Simulation summary

DFT-r2SCAN run on BaTi2Se5 in P-1, triclinic finished: formation energy = -1.50 eV per atom
DFT-r2SCAN run on Cu2MgO4 in Fd-3m, cubic finished: formation energy = -1.27 eV per atom
r2SCAN+U run on FeScRuO5 in Pmc21 finished: formation energy = -2.14 eV per atom
HSE06+D3 run on As2O3 in P21, monoclinic finished: formation energy = -1.19 eV per atom; vs measured: As2O3 (phase not stated): formation enthalpy -157 kcal/mol (298 K)